Simulation summary

When a surface Ru atom (bonded to 6 Al and 4 Ru, and to S of the adsorbate; 0.1 Å above the adsorbate-free surface's top heavy atom; one of 2 alike) beside intact adsorbed H2S on bare RuAl(110) surface (surface coverage 1.00 nm⁻²) is calculated with r2SCAN ΔSCF on r2SCAN+rVV10 geometries (remark: its lab check passed, but had no case like this; at best metastable, as a reacted form is lower), the core-level Ru 3d5/2 binding-energy shift (relative to the substrate's own line) is 0.18 eV, the initial-state part of the Ru 3d5/2 shift (relative to the substrate's own line) is 0.25 eV and the final-state (screening) part of the Ru 3d5/2 shift (relative to the substrate's own line) is -0.07 eV.